BiIr2Ti2As (Pm, No. 6) | r²SCAN | mean Bader basin volume (Ti) 10.7 Å³ | mean Bader basin volume (Ir) 23.8 Å³ | mean Bader basin volume (Bi) 24.3 Å³ | mean Bader basin volume (As) 19.6 Å³